Simulation summary

Calculations on CaBi<sub>4</sub>O<sub>9</sub> (#13) with r2SCAN meta-GGA yield a single-crystal elastic constant C46 of 0.3 GPa.

With r²SCAN+U, we obtain for NaUI<sub>6</sub> (#5) a single-crystal elastic constant C46 of 0.8 GPa.

With r2SCAN meta-GGA, we obtain for Ca5Cu2Ag (I4/mcm) a single-crystal elastic constant C11 of 52.3 GPa, a single-crystal elastic constant C12 of 21.5 GPa, a single-crystal elastic constant C13 of 25.4 GPa, a single-crystal elastic constant C33 of 44.6 GPa, a single-crystal elastic constant C44 of 16.6 GPa and a single-crystal elastic constant C66 of 16.7 GPa.

With r2SCAN meta-GGA, we obtain for SrMg<sub>3</sub>Si<sub>3</sub> (#63) a single-crystal elastic constant C11 of 110 GPa, a single-crystal elastic constant C12 of 31.3 GPa, a single-crystal elastic constant C13 of 22.6 GPa, a single-crystal elastic constant C22 of 123 GPa, a single-crystal elastic constant C23 of 30.0 GPa and a single-crystal elastic constant C33 of 115 GPa.